Crystal; System; Method; Remark; Result
clean Si(001)-2×1 with rebonded SB steps; reaction H2O(g) → OH* + H* (dissociative adsorption) at the two atoms of the upper terrace's last dimer (bare Si and bare Si), 4.73 nm² cell; transition-state theory on rev-vdW-DF2//r²SCAN+rVV10; "r2SCAN+rVV10 missed its lab check on barriers; the steps were kept buckled, though a level form with spins is lower in some methods"; base-10 logarithm of the rate constant (s⁻¹) at 1000 °C, with the adsorbed state as the initial state 11.4
amorphous SiO2 with 4.1 OH/nm²; "reaction O-H* + O-Co(C5H5)* → (O)2Co* + CpH (later ligand exchange; following O-H* + CoCp2 → O-Co(C5H5)* + CpH; the grafted Co is bonded to one O and one OH of the surface), surface supercell of 1.45 nm²"; transition-state theory on RPBE//r²SCAN+rVV10; "r2SCAN+rVV10 missed its lab check on barriers; a spin crossing wasn't calculated; one patch of a glass that a learned potential made; the products lie above the transition state"; "log10 of k in 1/s for the activated step at a temperature of 100 °C -4.7; log10 of k in 1/s for the activated step at a temperature of 200 °C -0.9; log10 of k in 1/s for the activated step at a temperature of 300 °C 1.5; log10 of k in 1/s for the activated step at a temperature of 400 °C 3.2"
β-Si3N4(0001) with 6.0 NH2 and 6.0 NH per nm²; reaction N-H* + W(NtBu)2(NMe2)2 → N-W(NtBu)2(NMe2)* + HNMe2 (first ligand exchange), 1.50 nm² cell; transition-state theory on rev-vdW-DF2//r²SCAN+rVV10; r2SCAN+rVV10 missed its lab check on barriers; "base-10 logarithm of the rate constant (s⁻¹) at 100 °C, with the adsorbed state as the initial state 0.6; base-10 logarithm of the rate constant (s⁻¹) at 200 °C, with the adsorbed state as the initial state 3.1; base-10 logarithm of the rate constant (s⁻¹) at 300 °C, with the adsorbed state as the initial state 4.8; base-10 logarithm of the rate constant (s⁻¹) at 400 °C, with the adsorbed state as the initial state 5.9"
clean Si(001)-(2×1) capped with a single atomic layer of Ge; reaction GeH4(g) → GeH3* + H* (dissociative adsorption) at the two atoms of one dimer (bare Ge and bare Ge), surface supercell of 2.36 nm²; transition-state theory on HSE06-D3(BJ)//r²SCAN+rVV10; r2SCAN+rVV10 missed its lab check on barriers; "base-10 logarithm of the rate constant (s⁻¹) at 800 °C, with the adsorbed state as the initial state 9.0; base-10 logarithm of the rate constant (s⁻¹) at 1000 °C, with the adsorbed state as the initial state 9.5"
clean InP(110); reaction Bi (adatom) + P (top layer) → Bi (top layer) + P (adatom) (an adatom's exchange into the top layer), 1.47 nm² cell; transition-state theory on r²SCAN+rVV10; "not checked against measurements; a lower path may exist"; "log10 of k in 1/s for the activated step at a temperature of 400 °C 1.6; log10 of k in 1/s for the activated step at a temperature of 550 °C 3.6; log10 of k in 1/s for the activated step at a temperature of 700 °C 4.9"
strained Si0.75Ge0.25(001)-(2×1):H, lattice-matched in plane to Si (−1.0%), with the reaction site excluded from the H coverage; "reaction SiHCl3(g) → SiHCl2* + Cl* (dissociative adsorption; SiHCl2 goes to the Ge atom and Cl to the Si atom) at the two atoms of one dimer (bare Si and bare Ge), surface supercell of 2.36 nm²"; transition-state theory on ωB97M-V//r²SCAN+rVV10; "r2SCAN+rVV10 missed its lab check on barriers; one random arrangement of the alloy"; "base-10 logarithm of the rate constant (s⁻¹) at 800 °C, with the adsorbed state as the initial state 10.3; base-10 logarithm of the rate constant (s⁻¹) at 1000 °C, with the adsorbed state as the initial state 10.5"
H-covered GaN(0001)-2×2 with N adatoms; "reaction B(C2H5)3(g) + H* → B(C2H5)2* + C2H6(g) (exchange with a surface group; the molecule's C atom bonds to the surface group's H atom, and the rest of the molecule stays on the surface) at a surface N adatom, 1.05 nm² cell"; transition-state theory on rev-vdW-DF2//r²SCAN+rVV10; "not checked against measurements; a higher saddle may lie on the way"; "log10 k (s⁻¹) for barrier crossing starting from an intermediate, 700 °C 6.2; log10 k (s⁻¹) for barrier crossing starting from an intermediate, 900 °C 7.4; log10 k (s⁻¹) for barrier crossing starting from an intermediate, 1100 °C 8.2"
(0001)-oriented InN with a surface that is 2×2 reconstructed with N adatoms and otherwise covered by adsorbed hydrogen; reaction NH2* + H* → NH3(g) (recombinative desorption) at an adatom and the nearest rest atom (N-H and In-NH2), surface supercell of 1.30 nm²; transition-state theory on rev-vdW-DF2//r²SCAN+rVV10; "r2SCAN+rVV10 missed its lab check on barriers; the products lie above the transition state"; "log10 of k in 1/s for the activated step at a temperature of 400 °C 1.1; log10 of k in 1/s for the activated step at a temperature of 550 °C 3.3; log10 of k in 1/s for the activated step at a temperature of 700 °C 4.8"